Computed values

[r2SCAN] TlNa2CsF6 (space group R3): mean Bader charge on cesium atoms = 0.92 e, mean Bader charge on sodium atoms = 0.91 e, mean Bader charge on thallium atoms = 1.89 e, mean Bader charge on fluorine atoms = -0.77 e
[r2SCAN] CuZrHfSi4 (space group Cmcm): mean Bader charge on hafnium atoms = 1.45 e, mean Bader charge on zirconium atoms = 1.48 e, mean Bader charge on copper atoms = -0.28 e, mean Bader charge on silicon atoms = -0.66 e
[r2SCAN+rVV10] InTl5O4 (space group C2/m): mean Bader charge on thallium atoms = 0.61 e, mean Bader charge on indium atoms = 1.89 e, mean Bader charge on oxygen atoms = -1.23 e
[r2SCAN] Al3CuLa (space group I-4m2): mean Bader charge on lanthanum atoms = 1.37 e, mean Bader charge on copper atoms = -1.11 e, mean Bader charge on aluminum atoms = -0.09 e
[r2SCAN] RuV2Nb (space group Fm-3m): mean Bader charge on niobium atoms = 0.22 e, mean Bader charge on vanadium atoms = 0.73 e, mean Bader charge on ruthenium atoms = -1.68 e
[r2SCAN] In2Pd2Y (space group P4/nmm): mean Bader charge on yttrium atoms = 1.76 e, mean Bader charge on palladium atoms = -0.98 e, mean Bader charge on indium atoms = 0.10 e
[r2SCAN] TcCa3O6 (space group R-3): mean Bader charge on calcium atoms = 1.59 e, mean Bader charge on technetium atoms = 2.56 e, mean Bader charge on oxygen atoms = -1.22 e
[r2SCAN] lanthanum copper oxytelluride (space group P4/nmm): mean Bader charge on lanthanum atoms = 2.02 e, mean Bader charge on copper atoms = 0.23 e, mean Bader charge on oxygen atoms = -1.36 e, mean Bader charge on tellurium atoms = -0.89 e